Computed values

When orthorhombic BiScS$_3$ (No. 62) is calculated with an optimally tuned hybrid with spin-orbit coupling, the theoretical bandgap energy is 2.08 eV.
We ran DFT-HSE06 on monoclinic LiAgSb$_2$Se$_4$ (No. 11) and found that its theoretical bandgap energy is 1.62 eV.
We ran r²SCAN+rVV10 on Ag2CoSnS4 (I-4) and found that its theoretical bandgap energy is 1.04 eV.
We ran DFT-HSE06 on orthorhombic MgMnB$_{24}$C$_4$ (No. 44) and found that its theoretical bandgap energy is 2.49 eV.
We ran DFT-HSE06 on Sb4Se5S (R3m) and found that its theoretical bandgap energy is 0.45 eV.
When Sb2S5 (P21) is calculated with DD-RSH-CAM with spin-orbit coupling, the theoretical bandgap energy is 1.95 eV.
When monoclinic LaTcO$_5$ (No. 9) is calculated with DFT-r2SCAN, the theoretical bandgap energy is 1.53 eV.
We ran DFT-HSE06 on Be2MoO4 (Pnma) and found that its theoretical bandgap energy is 2.10 eV.
We ran an optimally tuned hybrid with spin-orbit coupling on orthorhombic InAl$_2$F$_7$ (No. 26) and found that its theoretical bandgap energy is 4.24 eV.
We ran DFT-HSE06 on rhombohedral HfSn(BO$_3$)$_2$ (No. 148) and found that its theoretical bandgap energy is 4.84 eV.
When CsZnInTe3 (C2/c) is calculated with DFT-HSE06, the theoretical bandgap energy is 2.17 eV.
We ran r²SCAN+U on Cu3Pt2O5 (P42/m) and found that its theoretical bandgap energy is 1.11 eV.
We ran DFT-HSE06 on orthorhombic MgB$_4$ (No. 62) and found that its theoretical bandgap energy is 0.66 eV.
We ran DFT-HSE06 on orthorhombic AcHO (No. 62) and found that its theoretical bandgap energy is 4.68 eV.
When tetragonal CsVS$_2$ (No. 122) is calculated with DFT-r2SCAN, the theoretical bandgap energy is 0.00 eV.
When rhombohedral Li$_3$Al$_4$AsS$_6$ (No. 146) is calculated with evGW0, the theoretical bandgap energy is 5.26 eV.